Computed values

CsIF2 (space group R-3m) was studied in PBEsol, where its formation energy equals -1.99 eV per atom. Within MACE-MPA-0 (machine-learned potential), Ba3TiO5 (space group P-43m) is found to have a formation energy of -2.99 eV per atom. TaNb5Co4Ni2 (space group Imm2) was studied in TM (remark: doubtful: it includes the strain energy of another functional's geometry), where its formation energy equals -0.11 eV per atom. Within BEEF-vdW, HfSnS4 (space group C2/m) is found to have a formation energy of -0.99 eV per atom. Mg2CdSn3O6 (space group Cm) was studied in HSE06, where its formation energy equals -1.67 eV per atom. SrMg2Hg2 (space group I4/mmm) was studied in HSE06, where its formation energy equals -0.39 eV per atom. CuBaOH (space group P4/nmm) was studied in MACE-MPA-0 (machine-learned potential), where its formation energy equals -1.16 eV per atom. Within r2SCAN, ZrTiCu (space group Cmmm) is found to have a formation energy of -0.09 eV per atom.